| compound | symmetry | system | functional | remark | result |
|---|---|---|---|---|---|
| monoclinic CuMnNaSe₂ | Cm, no. 8 | +0.8% biaxial strain in the (001) plane | MACE-MPA-0 (machine-learned potential) | - | energy relative to the unstrained cell 0.671 meV/atom; mean in-plane stress, positive in tension 0.620 GPa |
| monoclinic CdGeMg₂S₄ | Cm, no. 8 | +2% biaxial strain in the (001) plane | vdW-DF-C09 | doubtful | energy relative to the unstrained cell 7.524 meV/atom; mean in-plane stress, positive in tension 3.104 GPa |
| FeCo3Ni4 | Immm | +1.6% biaxial strain in the (100) plane | MACE-MPA-0 (machine-learned potential) | - | energy relative to the unstrained cell 3.922 meV/atom; mean in-plane stress, positive in tension 3.394 GPa |
| cubic RhTeZn | F-43m, no. 216 | +2.4% biaxial strain in the (110) plane, other dimensions held | PET-OMAD-S (machine-learned potential) | - | energy relative to the unstrained cell 15.80 meV/atom; mean in-plane stress, positive in tension 5.080 GPa |
| tetragonal FeNiPt₆ | P4/mmm, no. 123 | +2% biaxial strain in the (001) plane, other dimensions held | SevenNet-l3i5 (machine-learned potential) | - | energy relative to the unstrained cell 17.92 meV/atom; mean in-plane stress, positive in tension 9.300 GPa |
| CaPtO3 | Cmcm | +0.75% shear strain between [100] and [010] | PET-OMAD-S (machine-learned potential) | - | energy relative to the unstrained cell 0.166 meV/atom; shear stress 0.610 GPa |
| tetragonal CoGeMn₂ | P4/mmm, no. 123 | +1.5% biaxial strain in the (001) plane | MACE-MPA-0 (machine-learned potential) | - | energy relative to the unstrained cell 2.200 meV/atom; mean in-plane stress, positive in tension 1.844 GPa |
| tetragonal Cl₅STl₂V | I4mm, no. 107 | +3% biaxial strain in the (001) plane, other dimensions held | PBEsol | - | energy relative to the unstrained cell 5.274 meV/atom; mean in-plane stress, positive in tension 1.209 GPa |